First-principles data

Formula & Symmetry & Case & Method & Remark & Result \\
\hline
Al₃PSb₂ & I-4m2 & at 6 GPa & HSE12s & - & calculated smallest direct gap 1.394 eV \\
In₃Al₄P₄As₃ & R3m & at 4 GPa & DD-r²SCANH & - & calculated bandgap 1.65 eV \\
SrCaO2 & R-3m & - & vdW-DF-C09 & - & Debye temperature (elastic) 545.7 K \\
RbNaMgO₂ & C2/c & - & r²SCAN+D3(BJ) & - & calculated bandgap 3.55 eV \\
Co₃Ir₃Ni₂Si₄ & I-42m & - & GGA-PBEsol & - & ΔHf -0.37 eV/atom \\
Mg₂ZnAsClI₂ & Pm & - & r²SCAN & - & avg. distance from Zn to its 4 NNs 2.691 angstrom; avg. distance from Mg to its 4 NNs 2.646 angstrom \\
cubic perovskite BaMoO3 & Pm-3m & +3.6% biaxial strain in the (001) plane & TPSS & - & volume 14.0 Å³/atom \\
Ag₂ZnSnTe₄ & I-4 & +2.25% biaxial strain in the (001) plane, other dimensions held & r²SCAN & - & average nearest-neighbor distance 2.745 angstrom; minimum first-shell distance around Te 2.690 angstrom; longest Te bond length in the first coordination shell 2.852 angstrom \\
La₃NiAl₅ & P-62m & - & SCAN & - & electronic density of states near the Fermi level (within about 0.2 eV) 0.601 states/eV per atom \\
CuIn & P6₃/mmc & - & rMS-RPBEl & - & electronic density of states near the Fermi level (within about 0.2 eV) 0.445 states/eV per atom; mean carrier speed at the Fermi energy 10.14 10⁵ m/s \\
B3AlPSb3 & R3m & - & r²SCAN & - & electronic density of states near the Fermi level (within about 0.2 eV) 0.168 states/eV per atom \\
NaLi2MoF6 & R-3 & -3% uniaxial strain along [0001] & HSE & - & lowest zone-centre optic mode frequency (negative when imaginary) 111.8 cm-1 \\
SrMgTiPt₂ & I-4m2 & - & PET-OMat-S (machine-learned potential) & - & ΔHf -0.76 eV/atom \\
IrCuAl₆ & P4/mmm & - & GGA-PBEsol & without LO-TO splitting & highest phonon wavenumber at q = 0 (without LO–TO splitting) 372 cm-1 \\
Cu2InAlO4 & P2/m & - & GGA-PBEsol & - & aggregate shear-wave velocity VS 3.050 km s⁻¹; Debye temperature (elastic) 448.7 K \\
Ru2CuNi & Pmm2 & on the lattice of Ru2PtNi & MS1 & - & electronic density of states near the Fermi level (within about 0.2 eV) 0.965 states/eV per atom; mean carrier speed at the Fermi energy 3.281 10⁵ m/s \\